crystal	space group	case	method	remark	calculated band gap [eV]	expt.
AsNO	I2<sub>1</sub>2<sub>1</sub>2<sub>1</sub>	-	Hartree-Fock	-	11.99	-
SiO<sub>2</sub>	C222<sub>1</sub>	+4.5% strain along [001], no Poisson relaxation	BLYP	doubtful: the cell's symmetry or starting geometry may have kept it from a lower structure	5.62	unstrained SiO2 (amorphous): band gap 8.9 eV (approximate)
YVO<sub>4</sub> (yttrium vanadium oxide)	I4<sub>1</sub>/amd	-	HSE06 hybrid DFT	-	4.59	band gap 3.5 eV
Cd<sub>3</sub>Y<sub>6</sub>Al<sub>2</sub>In intermetallic	Immm	-	HSE12s	-	0.00	-